Computed values

brownmillerite-type Ca₂Al₂O₅
functional: r2SCAN shifted to the HSE06 gap
refractive index at long wavelengths: 1.75
electronic permittivity: 3.07
refractive index at 589 nm: 1.77
birefringence at long wavelengths: 0.019
birefringence at 589 nm: 0.019
Abbe number: 57

orthorhombic Ca₃MgPt₃ (space group Cmcm)
functional: r2SCAN meta-GGA
interband ε2 (0.5 eV): 48
interband ε2 (0.75 eV): 34
interband ε2 (1 eV): 32
interband ε2 (1.25 eV): 23
interband ε2 (1.5 eV): 14
interband ε2 (2 eV): 11